## near-interface Si dangling bond (back bonds: 2 Si, 1 O) in Al2O3 on Si(001), 0.6 Å into the Si from interface 1, the upper (001) face of Si against Al2O3, total charge 0, reaction: Si• + H2O → Si-OH + H
r²SCAN+rVV10 results
remark: one path at one site in one model; the released atom ends up bonded, not free; an end point may not be fully relaxed; more than one step, with one saddle converged; not checked against measurements
reverse barrier: 0.75 eV

## hexagonal TaSi2 (tantalum disilicide) in No. 180, Co_Si, rich limits from the elemental reference phases or the onset of spontaneous vacancy formation, neglecting secondary compound phases
RPBE on r²SCAN geometries results
remark: not checked against measurements
defect formation energy of dissolved Co, Ta-rich chemical potentials, bulk Co reference: 0.14 eV
defect formation energy of dissolved Co, Si-rich chemical potentials, bulk Co reference: 0.81 eV

## planar-constrained hexagonal h-Al0.75Sc0.25N with 8.33% of the cations replaced by Ga, pinned to the wurtzite polymorph's (0001) surface mesh, biaxial in-plane strain of +3%, cation disorder from a single Al32Sc12Ga4N48 SQS
DFT-r2SCAN results
remark: not checked against measurements
unit-cell parameter a: 3.324 Å
lattice constant c: 4.385 Å

## In-Ga-Zn oxide (amorphous, 2:2:1 metal atomic ratio), Zn atom (with a share of the trapped electrons; neighbours O at 2.02, 2.09 and 2.22 Å; nearest metal Zn at 2.50 Å; 5.04 Å from the defect) at interstitial H (charge -1; as a hydroxyl; nearest metals Ga at 2.4 Å, Zn at 2.6 Å, Zn at 2.6 Å, In at 2.8 Å and Ga at 2.9 Å)
HSE06 on r²SCAN geometries results
remark: such values missed their lab check; a learned potential made the glass; it may ionize in a larger cell; metals trap two of the electrons, and in HSE06 such forms are almost never as stable as charge +1
QCC C_Q for Zn-67: 31.1 MHz
electric field gradient asymmetry parameter: 0.26

## tetragonal Al3Ru2 in No. 139, Cl bound to the Ru vacancy, 4 Ru and 5 Al around Cl, with one Al hop giving V_Al + Al_Ru
DFT-r2SCAN results
Cl LVM energy (lowest of 3 modes, fixed host): 36 meV
energy quantum of the second-highest of the three localised chlorine vibrations with the host held fixed: 39 meV
highest Cl vibrational frequency ħω in the rigid-lattice approximation: 39 meV

## NH2N adsorbate on Mo(111)
rev-vdW-DF2 results
Bader charge on the adsorbate (net): -0.95 e
Δφ on adsorption at 1.2 nm² per adsorbate: -0.42 eV
top harmonic vibrational frequency of the adsorbed species: 3349 cm⁻¹

## In-Ga-Zn oxide (amorphous, 1:3:6 metal atomic ratio), O atom (bonded to 2 Ga and 2 Zn; 3.26 Å from the defect) at interstitial H (charge -1; as a hydroxyl; nearest metals Ga at 2.3 Å, Zn at 2.4 Å, Zn at 2.7 Å, Zn at 2.8 Å and In at 3.0 Å)
DFT-r2SCAN results
remark: such values missed their lab check; a learned potential made the glass; metals trap two of the electrons, and in HSE06 such forms are almost never as stable as charge +1
nuclear quadrupole coupling constant C_Q of ¹⁷O: -2.60 MHz
electric field gradient asymmetry parameter: 0.44

## bare NiSi (010) substrate (Pnma axes, b < a, c), C atom (bonded to 3 H and Ga, and to Ni of the surface) of intact adsorbed GaMe3, at a coverage of 0.89/nm²
RPBE ΔSCF on r²SCAN+rVV10 geometries results
remark: its lab check passed, but had no case like this; the thin slab distorts; the surface is metastable, as it has a lower form; at best metastable, as a reacted form is lower
C 1s binding energy (referenced to the Fermi level, calibrated to one measured line): 283.44 eV

## hexagonal Ru (ruthenium metal) in No. 194, Re substituting for Ru at the I1 intrinsic stacking fault on (0001)
RPBE on r²SCAN geometries results
remark: not checked against measurements; the reference site may not be converged
segregation energy at the site closest to the fault plane (negative = bound): 0.021 eV
ΔE_seg (most favorable site near the fault, negative = segregation favored): -0.023 eV

## wurtzite gallium(III) nitride in No. 186, Ir_i, total spin moment of 0 μB in the +3 charge state and 1 μB in the +2 charge state, with a metastable structure in the +2 charge state
DD-r²SCAN + one-dimensional multiphonon theory with HSE06 coupling results
remark: one charge is never the lowest (negative U); the carrier changes its orbital on the way; the repulsion is overstated; such values missed their lab check badly, and real capture can be far faster
hole trapping cross-section at room temperature, direct multiphonon mechanism, trap charge +2 before capture: 7.6e-22 cm²

## In-Ga-Zn oxide (amorphous, 2:3:1 metal atomic ratio), O atom (bonded to 3 Ga; 3.01 Å from the defect) at an O vacancy (charge +2; the missing O was bonded to 1 In and 2 Ga; nearest metals In at 2.1 Å, Ga at 2.3 Å, Ga at 2.5 Å, Ga at 2.6 Å and Ga at 3.5 Å)
LAK on r²SCAN geometries results
remark: such values missed their lab check; a learned potential made the glass
nuclear quadrupole coupling constant C_Q of ¹⁷O: 4.56 MHz

## amorphous ternary oxide containing indium and zinc in a mole ratio of 1 to 1, In atom (bonded to 5 O; to 6 O without the defect; 2.69 Å from the defect) at an O vacancy holding one H (charge +1; as H on metal; the missing O was bonded to 3 In and 1 Zn; nearest metals Zn at 1.9 Å, In at 2.2 Å, In at 2.6 Å, In at 2.7 Å and Zn at 2.7 Å)
DFT-r2SCAN results
remark: such values missed their lab check, which had only other elements; a learned potential made the glass; the sign means little, as η is near 1
C_Q (e²qQ/h) of ¹¹⁵In: 207 MHz
electric field gradient asymmetry parameter: 0.94